Computed values

At the r2SCAN+rVV10 level, stannite Cu2CdSnS4 in I-42m shows a bulk modulus B of 75 GPa. According to DFT-r2SCAN, chalcopyrite CdSiAs2 in I-42d has a bulk modulus B of 68 GPa. According to DFT-r2SCAN, tetragonal Sc3Mg3Pt2 in P4/mmm has a bulk modulus B of 69 GPa. According to r2SCAN+rVV10, rhombohedral CsPrSe2 in R-3m has a bulk modulus B of 37 GPa.